DFT results

In3Se2S in P3m1, neutral selenium antisite on the sulfur site (site 2 of 2), 36-atom cell by r2SCAN+D3(BJ) -> avg. 1NN radial relaxation around the defect (+ outward, − inward) 0.055 Å, max. displacement of host atoms 0.059 Å
KCrC4H4O10 in C2/m by DFT (r2SCAN) -> maximum site-projected spin moment 2.562 μB